Simulation summary

| formula | system | functional | remark | result |
|---|---|---|---|---|
| F_O defect in a-In-Zn-O (In/Zn = 1/5) | Fermi level at the conduction band minimum, against ½F2 and ½O2 | HSE06 | a learned potential made the glass; not checked against measurements | formation energy standard deviation among defect sites, charge +1 0.43 eV |
| amorphous indium zinc oxide (In:Zn = 1:3 in atomic ratio) with interstitial oxygen | Fermi level at the conduction band minimum, against ½O2 | HSE06 (relaxed in HSE06) | a learned potential made the glass; not checked against measurements, and a related check on crystals missed | formation energy standard deviation among defect sites, charge -2 0.22 eV |
| amorphous gallium zinc oxide (Ga:Zn = 1:2 in atomic ratio) with interstitial chlorine | Fermi level at the conduction band minimum, against ½Cl2 | HSE06 | a learned potential made the glass; not checked against measurements | formation energy standard deviation among defect sites, charge -1 0.31 eV |
| hydrogen interstitial (H_i) in a-In-Mg-Zn-O with In:Mg:Zn = 3:1:2 | Fermi level at the conduction band minimum, against ½H2 | HSE06 (relaxed in HSE06) | a learned potential made the glass; not checked against measurements | formation energy standard deviation among defect sites, charge +1 0.25 eV; site-to-site standard deviation of the defect formation energy (q = -1, hydride only for q = -1) 0.32 eV |